{"compound": "MnPd4Cu2Ni2", "space_group": "Imm2, no. 44", "method": "r2SCAN", "atomic volume [Å³ per atom]": 13.2}
{"compound": "Pd2Te3", "space_group": "P-3m1, no. 164", "method": "PBEsol", "atomic volume [Å³ per atom]": 22.7}
{"compound": "MnAu4Zn3", "space_group": "P4/mmm, no. 123", "method": "PBEsol", "remark": "not the ground state", "atomic volume [Å³ per atom]": 15.4}
{"compound": "Pd2SnSe3", "space_group": "P-3m1, no. 164", "method": "PBEsol", "atomic volume [Å³ per atom]": 20.4}
{"compound": "LaPdGeN", "space_group": "P4/nmm, no. 129", "method": "r2SCAN", "atomic volume [Å³ per atom]": 17.6}
{"compound": "BeCdPb2As4", "space_group": "I-42m", "method": "MACE-MPA-0 (machine-learned potential)", "atomic volume [Å³ per atom]": 26.8}
{"compound": "Hf4Ti2PdSb", "space_group": "Pm, no. 6", "method": "LDA", "atomic volume [Å³ per atom]": 18.2}
{"compound": "Cr3PtAu4", "space_group": "Cmmm, no. 65", "method": "r2SCAN", "remark": "not the ground state", "atomic volume [Å³ per atom]": 16.6}